Compound; Space group; Case; Method; Remark; Result
ordered In0.75Al0.25N; Cm; -; r²SCAN+rVV10; -; bulk modulus B 157 GPa
Ni2Si3U; I4/mmm; -; r2SCAN meta-GGA; -; "Wulff shape elongation 1.23; Wulff shape flatness 1; ⟨γ⟩_Wulff 1.692 J/m²; energy of formation of a 5 nm nanocrystal -0.356 eV atom⁻¹; Wulff shape sphericity Ψ 0.93"
Bi2GeTe4; R3m; -; r²SCAN+rVV10; -; net spin moment 0.00 μB/atom
Fe3InSn2; P6/mmm; (10-10) surface; r2SCAN meta-GGA; -; E_surf 1.19 J/m²
PuTe3; Cmcm; -; r²SCAN+rVV10; -; E_exfol 22.8 meV/Å²
Ca2F6Mn; P4_2/mnm; -; r²SCAN+U; -; V/N 14.9 A^3/atom
O6ScTa2; P2_1/c; non-spin-polarized; r²SCAN+rVV10; -; heat of formation -3.27 eV atom⁻¹
chalcopyrite AgInTe2; -; -; an optimally tuned hybrid (PBE-based); -; "optimally tuned short-range exact-exchange fraction 30.8 %; spread of the WF selected for tuning 3.20 Å²"
AsCaP2; P-1; -; HSE06 hybrid DFT; -; computed bandgap 0.39 eV
Ga2Mn3O8; C2/m; -; r²SCAN+U; the magnetic order is undecided; net spin moment 0.85 μB/atom
C16Lu7MoNb8; P-1; -; r2SCAN meta-GGA; -; heat of formation -0.63 eV atom⁻¹
CHf6N2; P4_2/mnm; -; r2SCAN meta-GGA; -; "⟨γ⟩_Wulff 2.33 J/m²; relative area of the most exposed facet family in the Wulff construction 34 %; Wulff shape flatness 1; Wulff shape elongation 1.07; Wulff shape sphericity Ψ 0.96; energy of formation of a 5 nm nanocrystal -0.863 eV atom⁻¹"